First-principles data

monoclinic Hg3S2Te (#9), P1-ordered | Stillinger-Weber (force field) | average volume per atom 27.7 Å³ per atom
tetragonal Ag2CoI4 (#111), magnetic configuration: parallel | rVV10 | average volume per atom 36.5 Å³ per atom
rhombohedral Ag2FeSe2O6 (#166) | DFT (PBEsol) (remark: not the ground state) | average volume per atom 13.0 Å³ per atom
L12 CrPd3 (Pm-3m), +1.6% biaxial strain in the (001) plane | DFT (PBEsol) | average volume per atom 14.4 Å³ per atom